Simulation summary

Zn₀.₆₂₅Cd₀.₃₇₅Se/Hg₀.₂₅Mg₀.₇₅S₀.₇₅Te₀.₂₅ interface on InP(001)
functional: HSE06+SOC
electron barrier from the first layer into the second: -0.004 eV
hole barrier from the first layer into the second: 0.197 eV
computed first layer's gap: 1.795 eV
computed second layer's gap: 1.988 eV

Cmcm Hf3AlN(001) on F-43m CdSe(110)
functional: r2SCAN+rVV10
remark: this method failed a lab check: work of separation
work of separation: 1.83 J/m²